Simulation summary

Q: What does LAK give for H_O in an amorphous HfO<sub>2</sub>/amorphous SiO<sub>2</sub> stack between TiN(001) electrodes with 1.7 excess O per nm² (interface 2 (with the amorphous SiO<sub>2</sub>), 2.1 Å from the electrode's outermost plane, site with 1 Si + 1 Ti neighbours, 8.6×10¹³ per cm²) (remark: one site in one model; not checked against measurements)?
A: The formation energy with the electron reservoir at the electrode Fermi level and H<sub>2</sub> and O<sub>2</sub> molecules as the atomic reservoirs is 4.43 eV.

Task: estimate the r2SCAN+rVV10 result for the reaction O-H* + TiI4 → O-TiI3* + HI (first ligand exchange) on hydroxylated α-Al<sub>2</sub>O<sub>3</sub>(0001) surface with 15.3 nm⁻² of bridging OH (cell area 1.37 nm²).
Answer: highest occupied level of the slab relative to the vacuum level before the reaction -5.57 eV, E<sub>LUMO</sub> of the slab vs. vacuum (before the step) -0.60 eV, E<sub>HOMO</sub> (slab, vs. vacuum, after reaction, any gas product removed) -6.33 eV and energy of the slab's lowest unoccupied state relative to the vacuum level after reaction and removal of any gas-phase product -4.59 eV

Q: What does DFT-r2SCAN give for an O atom (bonded to 3 Ga; 3.42 Å from the defect) at an O vacancy (charge +2; the missing O was bonded to 3 Ga; nearest metals Ga at 1.9 Å, Ga at 2.2 Å, Ga at 2.9 Å, Ga at 3.0 Å and Ga at 3.2 Å) in amorphous Ga<sub>2</sub>O<sub>3</sub> (remark: such values missed their lab check; a learned potential made the glass; includes a lasting rearrangement of the glass)?
A: The electric quadrupole coupling constant C_Q of the O-17 nucleus is 6.06 MHz and the asymmetry η<sub>Q</sub> of the quadrupole coupling tensor is 0.41.

Task: estimate the r2SCAN+rVV10 result for the reaction Ge-Se + HF → Ge-F + H-Se of one molecule with one Ge-Se bond in a-GeSe (attack at the Ge of one GeSe4 unit, 2.4 Å bond picked for low final-state energy, leaving Se shared by 2 Ge with a bridging angle of 94°) (remark: a learned potential made the glass; other bonds change too).
Answer: zero-point correction to E<sub>TS</sub>, with the free gas and the empty glass as reference -0.05 eV

Task: estimate the DFT-PBEsol result for Co migration by the interstitial mechanism in monoclinic ZrO2 in P21/c (path: the lowest for long-range travel along one line, charge +2) (remark: a change of spin could lower the barrier; a rival form or path lies close; not checked against measurements).
Answer: activation volume for migration (positive when the barrier increases with pressure) 4.4 Å^3

Q: What does r2SCAN+rVV10 give for CH4 adsorbed on graphite(0001) (coverage 0.77 per nm², intact)?
A: The adsorption energy (negative if bound) is -0.15 eV.

Q: What does DFT-PBEsol give for the band of the O-H stretch of hydrogen-bonded OH bonded to Si (the 3rd highest in wavenumber of 3 such; one mode per cell) at the reacting site after the step O-H* + HfCl4 → O-HfCl3* + HCl on fully OH-covered Si-face 4H-SiC(0001) surface (one OH on each surface Si) (1.0 nm² surface cell) (remark: an idealized termination; the product may have lower forms)?
A: The harmonic vibrational wavenumber ν̃ is 3180 1/cm.

Task: estimate the HSE06 on r2SCAN geometries result for an O atom (bonded to 2 In and 1 Ga; 2.96 Å from the defect) at an O vacancy (charge +2; the missing O was bonded to 1 In and 2 Ga; nearest metals In at 2.4 Å, Ga at 2.5 Å, Ga at 2.6 Å, Ga at 2.8 Å and Ga at 3.2 Å) in In-Ga-O in the amorphous phase (In:Ga at. ratio 1:2) (remark: such values missed their lab check; a learned potential made the glass; includes a lasting rearrangement of the glass).
Answer: electric quadrupole coupling constant C_Q of the O-17 nucleus 6.24 MHz

Q: What does r2SCAN on r2SCAN+rVV10 geometries give for the reaction Si-O + HBr → Si-Br + H-O of one molecule with one Si-O bond in a-Hf<sub>2</sub>Si<sub>2</sub>O<sub>5</sub>N<sub>2</sub> (a single 1.61 Å bond, picked for its low TS energy, between the attacked Si (bound to 3 O, 1 N) and the leaving O (bound to 2 Si, bond angle 176°)) (remark: the same calculation in r2SCAN+rVV10 missed its lab check on reaction energies; a learned potential made the glass; other bonds change too; the search is unsure in glasses with a metal; the attacked bond doesn't fully break)?
A: The net reaction energy E<sub>rxn</sub> (reference: molecule in vacuum and empty glass matrix, negative values favorable) is 1.42 eV.

Task: estimate the r2SCAN+rVV10 result for the reaction PHC(CH3)3* → PH* + H* + CH2C(CH3)2(g) (β-hydride elimination; the group's β H atom goes to a surface Ge atom that is two bonds from its site) at the two atoms of one dimer (Ge-PHC(CH3)3 and Ge-H) on otherwise clean Si(001)-2×1, with its top layer of Ge (2.36 nm² cell).
Answer: zero-point correction to the activation barrier -0.17 eV and ZPE correction to the reaction energy, with separated products as the final state -0.20 eV

Task: estimate the binary-encounter-Bethe (BEB) theory on Hartree-Fock orbitals with an ωB97M-V threshold result for gaseous BiH2 (name: bismuth dihydride) (remark: this method missed its lab check).
Answer: maximum total ionisation cross section by electron impact 6.25 Å²

Q: What does LAK on r2SCAN geometries give for an In atom (bonded to 5 O at 2.11 to 2.20 Å) in amorphous In-Ga-Zn oxide (In:Ga:Zn = 2:1:2) (defect-free, quenched sample 5) (remark: such values missed their lab check, which had only other elements; a learned potential made the glass; the sign means little, as η is near 1)?
A: The nuclear quadrupole interaction constant C_Q(¹¹⁵In) is 193 MHz.

Task: estimate the LAK on r2SCAN geometries result for an O atom (of a hydroxyl; neighbours Zn at 2.08 Å (which has 5 O), In at 2.23 Å (6 O), In at 2.28 Å (7 O); H at 0.973 Å; 0.97 Å from the defect) at interstitial H (charge +1; as a hydroxyl; nearest metals Zn at 2.5 Å, In at 2.7 Å, Zn at 2.7 Å, In at 2.8 Å and Ga at 3.1 Å) in amorphous indium gallium zinc oxide with an atomic ratio of In:Ga:Zn = 2:3:1 (remark: such values missed their lab check; a learned potential made the glass; includes a lasting rearrangement of the glass).
Answer: electric quadrupole coupling constant C_Q of the O-17 nucleus -5.26 MHz and asymmetry η<sub>Q</sub> of the quadrupole coupling tensor 0.18

Task: estimate the r2SCAN+rVV10 result for the etch step HF(g) → F (on 1 Y) + H (on 1 O) (HF splitting its H-F bond, starting over Y and O) on hydroxylated bixbyite Y2O3(111), with 3.1 bridging OH per nm² (1.94 nm² supercell) (remark: not checked against measurements).
Answer: ΔE from the separated reactants to the product -1.98 eV

Q: What does DFT-HSE06 give for a W<sub>i</sub> center in MgAl<sub>2</sub>O<sub>4</sub> spinel in Fd-3m, No. 227 (remark: a lower state may be missing; this method missed its lab check on levels)?
A: The PL band width W(300 K) for electron capture by the +4 state is 0.78 eV.

Task: estimate the rev-vdW-DF2 result for the reaction CHC(CF3)O* + O* → CC(CF3)O* + OH* on Rh(100) (remark: not checked against measurements).
Answer: reaction energy E<sub>rxn</sub>, non-interacting separate adsorbates 0.21 eV

Task: estimate the harmonic transition-state theory on optB88-vdW//rev-vdW-DF2 result for the decomposition of SiH<sub>2</sub>Cl<sub>2</sub>* to SiHCl<sub>2</sub>* + H* over Ni/Si-terminated NiSi(111) in the presence of coadsorbed CO (8.6 nm⁻²) (supercell area of 1.16 nm²) (remark: the same calculation in rev-vdW-DF2 missed its lab check on clean surfaces' barriers; the barrier may be too high, as the path starts above the reactants' lowest state).
Answer: log10 of the unblocked reaction probability per gas-surface encounter at 300 °C (no blocking by the layer) -13.0

Task: estimate the rev-vdW-DF2 on r2SCAN+rVV10 geometries result for a lone H<sub>2</sub> molecule on free-standing 2D h-BN with an 16-atom vacancy of four rings in a pyrene arrangement, the pore rim of 10 atoms each carrying one H (the defect, once relaxed, is different on its two sides, one of which is termed upper) (remark: r2SCAN+rVV10 missed its lab check on the few such cases measured).
Answer: physisorption adsorption energy at the upper-surface minimum, negative if favorable -0.072 eV

Q: What does DFT-HSE06 give for the N<sub>O</sub>–Mg<sub>Hf</sub> pair in ferroelectric orthorhombic HfO<sub>2</sub> (charge +2, spin 1/2, on the O site with 3 Hf at a mean 2.10 Å, about C1 symmetry, nucleus: O with 1 N at 1.36 Å, 2 Hf at 2.24 to 2.39 Å and 1 Mg at 2.36 Å, 1.36 Å from the atom with the most spin) (remark: the electron may be partly the host's own)?
A: The ¹⁷O Fermi contact term is -18.6 MHz, the uniaxial hyperfine constant b of the oxygen-17 nucleus (A∥ = a + 2b) is -24.4 MHz, the quadrupolar coupling constant χ of oxygen-17 is -12.8 MHz, the asymmetry of the EFG tensor is 0.46, the ∫(ρ↑ − ρ↓) dV over the atom's Voronoi cell is 0.129 electrons and the s-projected spin magnetization within the atom's PAW sphere is 0.003 electrons.

Task: estimate the DFT-PBEsol result for CaTiO<sub>3</sub> perovskite, 4 Ca replaced by K and 4 Ti replaced by Ta, 8 formula units (one special quasirandom structure, stress-free) (remark: not checked against measurements; the perovskite cell's tilts and polarity may come from its cation order).
Answer: excess energy over a mechanical mixture of 0.5 perovskite CaTiO<sub>3</sub> and 0.5 perovskite KTaO<sub>3</sub> 171.9 meV per formula unit

Task: estimate the optB88-vdW on rev-vdW-DF2 geometries result for an ordered monolayer of the thiol C11H25NS (R-SH → RS* + ½ H2, R = 11-aminoundecyl) on clean W(110) (4.72 × 10¹⁴ molecules/cm², 1 per cell) (remark: not checked against measurements; noisy by about 0.05 eV).
Answer: work function of the bare surface 5.07 eV

Task: estimate the rev-vdW-DF2//r2SCAN+rVV10 result for the reaction N(surface) + 3/2 F2(g) → 3 F(surface) + 1/2 N2(g) on initially clean (100) surface of NbN after 10.3 N per nm² have each been replaced by 3 F (0.78 nm² supercell) (remark: not checked against measurements; a rebuilt layer, which a real surface needn't reach; the slab may be too thin).
Answer: average reaction energy from zero to this coverage -9.41 eV

Task: estimate the DD-PBE0 on HSE06 geometries result for Ni on La's site in hexagonal La2O3 in P-3m1 (charge 0, spin 3/2, about C3v symmetry, nucleus: La with 7 O at 2.34 to 2.74 Å, 3.34 Å from the atom with the most spin, mean of 3 alike).
Answer: ∫(ρ↑ − ρ↓) dV over the atom's Voronoi cell -0.002 electrons

Q: What does LC-ωPBE-D3(BJ)/SMD//B3LYP-D4 give for the aqueous cleavage of the Si-N bond of Si(OSiH3)(NH2)2-NHSiH3 (a cluster model of silicon oxynitride) by HF with H3PO4 (3 further explicit waters, etchant at 1 mol/L, its parts already together, associative path) (remark: this method missed its lab check; in ωB97M-V/SMD it lies below a neighboring minimum, so is no barrier from that side)?
A: The TS2 free energy referenced to the free reactants (H-transfer step, T = 25 °C) is -53.2 kJ mol⁻¹.

Q: What does PBE0-D3(BJ) on r2SCAN+rVV10 geometries give for the reaction Si-OH + HBr → Si-Br + H2O of one molecule with one Si-OH bond in SiO<sub>2</sub> (amorphous, Si:OH = 6:1, model formula Si<sub>36</sub>O<sub>75</sub>H<sub>6</sub>) (one site selected for a low-lying product, d(Si–O) = 1.62 Å, ∠Si–O–H = 118°, attacked Si with 4 O neighbors, leaving O with 1 H and 1 Si) (remark: the glass is a bond-switching model)?
A: The calculated HOMO–LUMO gap at Γ of the initial molecule-free cell is 8.32 eV, the calculated zone-centre energy gap of the cell before the neighbouring molecule reacts is 6.86 eV, the calculated zone-center band gap of the transition-state supercell is 6.85 eV and the calculated E<sub>g</sub> (supercell, Γ, product state) is 7.49 eV.

Q: What does DFT-HSE06 give for O adatom defect on a suspended 1T-ZrS<sub>2</sub> monolayer (remark: the same atoms are lower as another defect; such sites, shapes and spins missed their lab check)?
A: The total spin magnetisation (q = -1) is 1 μ_B, the d(O–S) to the nearest neighbour at q = -1 is 1.64 Å, the z(O) − z(outer atomic plane), charge state q = -1 is 0.74 Å and the Q<sub>B</sub>(O) at q = -1 is -1.14 e.

Q: What does DFT-r2SCAN give for the Sc<sub>Al</sub>–B<sub>Al</sub> pair in wurtzite AlN in P6<sub>3</sub>mc, No. 186 (charge +1, Cs symmetry, local vibrational mode: the 2nd highest of 2)?
A: The ω<sub>harm</sub> is 959 1/cm and the harmonic LVM frequency for ¹⁰B instead of ¹¹B at the defect B site is 987 1/cm.

Q: What does DFT-r2SCAN give for an extra F atom in amorphous TaN (mean over cells, without zero-point energy) (remark: not checked against measurements; a most stable site has a host atom moved to another place, and a lower one may have been missed; an unconverged hop may be higher; leaves out a cell with no converged saddle; for H in metallic glasses such barriers are mostly above the measured ones; a learned potential made the glass)?
A: The diffusion activation energy is 3.09 eV.

Q: What does binary-encounter-Bethe (BEB) theory on G0W0 levels//ωB97X-D3(BJ) give for gaseous PhCHO (name: benzaldehyde) (remark: not checked against measurements)?
A: The total electron impact ionisation cross-section at 70 eV is 17.0 Å², the total electron impact ionisation cross-section at 100 eV is 16.7 Å², the total electron impact ionisation cross-section at 200 eV is 13.4 Å², the total electron impact ionisation cross-section at 500 eV is 7.94 Å² and the total electron impact ionisation cross-section at 1000 eV is 4.83 Å².

Task: estimate the DFT-r2SCAN result for Mo on Ti's site in rutile TiO2 in P42/mnm (net spin 0 μB at charge +2 and 1 μB at charge +1) (remark: depends on the cell's size; the host also self-traps holes; from an extrapolated curve; such barriers missed their lab check, and real ones can be far lower).
Answer: Marcus barrier for hole capture in charge state +1 0.20 eV

Q: What does harmonic transition-state theory on r2SCAN+rVV10//rev-vdW-DF2 give for the reaction Si3H8* → SiH3SiHSiH3* + H* on Si-terminated tetragonal MoSi2(112) precovered with 6.5 Br per nm² (1.24 nm² cell) (remark: the same calculation in rev-vdW-DF2 missed its lab check on clean surfaces' barriers; the surface itself rearranges; the layer has a lower arrangement that the search missed; the layer rearranges into a higher form than its reference, and a lower one may exist)?
A: The log10(k<sub>f</sub>/s⁻¹) at 200 °C is -0.7, the log10(k<sub>f</sub>/s⁻¹) at 300 °C is 1.4 and the log10(k<sub>f</sub>/s⁻¹) at 400 °C is 2.9.

Q: What does HSE06-D3(BJ)//r2SCAN+rVV10 give for the ligand transfer F* + Sn(acac)2 → acac* + SnF(acac), which hands acac to a top Al atom (originally bonded to 5 F) on amorphous AlF<sub>3</sub> (1.39 nm² supercell) (remark: r2SCAN+rVV10 missed its lab check on barriers; a higher saddle may lie on the way; a lower path may exist; one site of one small amorphous model; the barrier may be largely the molecule's release from another site; the saddle may be that of another motion)?
A: The energy barrier from the adsorbed state is 2.37 eV, the apparent activation barrier relative to the separated reactants is 0.04 eV and the reverse activation energy from the adsorbed products is 1.48 eV.